Simulation summary

At the r2SCANh level, a neutral P vacancy (V_P) in rhombohedral LaPSeSr in R3m, #160 (28-atom supercell) (remark: doubtful: the k-mesh, or the interpolation on it, may be too coarse) shows a calculated maximum bandgap in the neighbourhood of the Fermi energy of 1.480 eV and a net spin magnetisation per cell of 1 μB.

At the r2SCAN level, a neutral Sb-on-Y antisite defect (Sb_Y) (next to 3 As and 3 Te) in rhombohedral As3SbTe4Y8 in R-3m, #166 (32-atom supercell) shows a N(E) within ~0.4 eV of EF of 0.356 states/eV per atom.

At the LDA level, a neutral Ga vacancy (V_Ga) in rhombohedral Ga2RhSc4Zn in R-3m, #166 (32-atom simulation cell, with respect to the elemental phases) (remark: doubtful: it includes the strain energy of another functional's geometry) shows a formation enthalpy of 2.30 eV.

At the r2SCAN level, Cu substituting for Ni in Ni3N in P6322 (1 in 18) shows a ΔE_sub of 0.40 eV.

According to HSE06, a neutral Pd-on-La antisite defect (Pd_La) in cubic La2PdRu in Fm-3m, #225 (32-atom supercell) has a N(E) within ~0.4 eV of EF of 0.504 states/eV per atom.

At the SevenNet-0 (machine-learned potential) level, tetragonal BrCsIRb in P4/mmm, #123 shows a ΔHf of -1.74 eV/atom.

According to r2SCAN, the Cu3Au-type Ni3Pt (111) surface (6.2 Å slab) has a surface energy γ of 1.85 J/m^2.

According to r2SCAN, a neutral Ge vacancy (V_Ge) (next to 3 Hf and 6 Pt) in trigonal GeHfPt in P31m, #157 (27-atom supercell) has a N(E) within ~0.4 eV of EF of 0.397 states/eV per atom.

At the MACE-MPA-0 (machine-learned potential) level, PtNi2Cu3 in R-3m shows a lowest zone-center optical phonon frequency (negative if imaginary) of 76.93 cm^-1.

According to r2SCAN, a neutral Al-on-In antisite defect (Al_In) in rhombohedral AlIn3O8Zn2 in R-3m, #166 (28-atom supercell) has a mean radial displacement of the defect's first coordination shell (positive outward) of -0.184 Å and a max. displacement of host atoms of 0.194 Å.

At the HSE06 level, a neutral Sr vacancy (V_Sr) (site 2 of 3) in tetragonal CaFe4O12Sr3 in P4/mmm, #123 (40-atom supercell) shows a N(E) within ~0.4 eV of EF of 0.086 states/eV per atom, a DOS spin polarization near EF of 62.47 % and a max. atomic spin moment ms of 3.479 μB.

At the HSE06+D3(BJ) level, Sn substituting for Ga (Sn_Ga) (site 1 of 4) in monoclinic Ga4In4SSe7 in Cm, #8 (on 1 of 8 sublattice sites) (remark: doubtful) shows a calculated maximum bandgap in the neighbourhood of the Fermi energy of 0.665 eV, a net spin magnetisation per cell of 0.000 μB and a max. atomic spin moment ms of 0.001 μB.

At the vdW-DF-cx level, the (10-10) surface of MgLaAu4Zn2 in R-3m (6.4 Å film) (remark: doubtful: it includes the strain energy of another functional's geometry) shows a surface energy γ of 1.21 J/m^2.

According to r2SCAN, a neutral Y vacancy (V_Y) in tetragonal Al3GePt4Y2 in P-4m2, #115 (30-atom supercell) has a N(E) within ~0.4 eV of EF of 0.440 states/eV per atom.

According to r2SCAN+SOC, the (110) surface of alpha-ZrSi in Pnma (8.3 Å film) has a N(E) within ~0.2 eV of EF of 0.450 states/eV per atom.

At the PBEsol level, the tetragonal Mo5TaV4 (110) surface in P4/mmm, #123 (8.7 Å slab) (remark: doubtful) shows a N(E) within ~0.2 eV of EF of 0.871 states/eV per atom.

According to HISS, the rhombohedral BiGaO3 (11-20) surface in R-3, #148 (7.8 Å slab) has a conduction band minimum below the vacuum level of 2.90 eV.

According to PBEsol+DMFT, the (110) surface of V4Pt5Au in P4/mmm (3.8 Å film) has a max. long-lived d moment (PM state) of 0.833 μB, a highest instantaneous on-site magnetic moment of the d electrons of 2.115 μB and a m*/m_band of 1.584.

According to r2SCAN, a neutral Mg-on-Al antisite defect (Mg_Al) in tetragonal AlMgRh2 in P4/mmm, #123 (32-atom supercell) has a mean radial displacement of the defect's first coordination shell (positive outward) of 0.046 Å and a max. displacement of host atoms of 0.046 Å.

According to r2SCAN, a neutral Sc vacancy (V_Sc) in orthorhombic AuO3Sc in Cmmm, #65 (30-atom supercell) has a net spin magnetisation per cell of 3 μB and a max. atomic spin moment ms of 0.453 μB.

According to HSE06, Hf substituting for La (Hf_La) in cubic BaLa2O4 in Fd-3m, #227 (on 1 of 8 sublattice sites) (remark: doubtful) has a net spin magnetisation per cell of 0.000 μB and a max. atomic spin moment ms of 0.000 μB.

At the PBEsol level, monoclinic Pt2Se3TaTe3 in Cm, #8 shows a lowest zone-center optical phonon frequency (negative if imaginary) of 50.37 cm^-1.

At the PBEsol level, the orthorhombic BCuTi (001) surface in Cmcm, #63 (6.0 Å slab) shows a work function Φ of 4.18 eV.

At the optB88-vdW level, tetragonal Al3MoRu4 in P4/mmm, #123 shows a N(E) within ~0.4 eV of EF of 0.443 states/eV per atom.